Calculated properties

With HSEsol, we obtain for NaAlSe2(010) surface (C2/c, monoclinic) (film thickness 8.8 Å) a calculated energy band gap of 3.7 eV. Calculations on BaSr2Pd2 (Cmc21) with hybrid DFT (HSE06) yield a calculated energy band gap of 0.0 eV. Calculations on Ag2SeS3 (Cc) with hybrid DFT (HSE06) yield a calculated energy band gap of 2.6 eV. Calculations on magnesium boron nitride(110) surface (P4/mmm, tetragonal) (film thickness 6.5 Å) with hybrid DFT (HSE06) yield a calculated energy band gap of 1.6 eV.